{"compound": "orthorhombic CoSn4", "space_group": "Ccce, #68", "system": "(110)-oriented surface, 10.9-Å-thick slab", "method": "GGA-PBEsol", "DOS within ~0.2 eV of EF [states/eV per atom]": 0.519}
{"compound": "cubic Ca2AuGa", "space_group": "Fm-3m, #225", "system": "(110)-oriented surface, 5.1-Å-thick slab", "method": "GGA-PBEsol", "remark": "doubtful", "DOS within ~0.2 eV of EF [states/eV per atom]": 0.752}
{"compound": "tetragonal AuAgIn", "space_group": "I4mm, #107", "system": "(110)-oriented surface, 9.0-Å-thick slab", "method": "HSE", "remark": "doubtful", "DOS within ~0.2 eV of EF [states/eV per atom]": 0.222}
{"compound": "Y4AgAl3", "system": "(110) film, about 10 Å thick, with Ga for the outermost Al", "method": "GGA-PBEsol", "DOS within ~0.2 eV of EF [states/eV per atom]": 0.720}
{"compound": "tetragonal BaPtGa", "space_group": "P4/nmm, #129", "system": "(100)-oriented surface, 11.6-Å-thick slab", "method": "r²SCAN+SOC", "DOS within ~0.2 eV of EF [states/eV per atom]": 0.639}
{"compound": "B2 ScAg", "space_group": "Pm-3m, #221", "system": "(110)-oriented surface, 12.0-Å-thick slab", "method": "GGA-PBEsol", "DOS within ~0.2 eV of EF [states/eV per atom]": 0.962}
{"compound": "LaIr2Al2", "system": "(100)-oriented film, roughly 8 angstroms thick, using the ordered phase's crystallographic axes, outermost aluminum atoms replaced by indium", "method": "HSE", "DOS within ~0.2 eV of EF [states/eV per atom]": 0.363}
{"compound": "orthorhombic Ag5Cu", "space_group": "Amm2, #38", "system": "(010)-oriented surface, 5.6-Å-thick slab", "method": "r²SCAN", "DOS within ~0.2 eV of EF [states/eV per atom]": 0.360}
{"compound": "rhombohedral Ba2PdGe", "space_group": "R3m, #160", "system": "(11-20)-oriented surface, 4.5-Å-thick slab", "method": "vdW-DF3-opt1", "DOS within ~0.2 eV of EF [states/eV per atom]": 1.247}
{"compound": "tetragonal Rh3In", "space_group": "I4/mmm, #139", "system": "(100)-oriented surface, 3.9-Å-thick slab", "method": "HSE", "DOS within ~0.2 eV of EF [states/eV per atom]": 0.848}
{"compound": "tetragonal Zr8Au", "space_group": "I4/mmm, #139", "system": "(001)-oriented surface, 6.3-Å-thick slab", "method": "r²SCAN+SOC", "remark": "doubtful", "DOS within ~0.2 eV of EF [states/eV per atom]": 1.260}
{"compound": "hexagonal ordered Zr0.5Ti0.5B2", "space_group": "P6/mmm, #191", "system": "(11-20)-oriented surface, 6.2-Å-thick slab", "method": "r²SCAN+D3(BJ)", "DOS within ~0.2 eV of EF [states/eV per atom]": 0.391}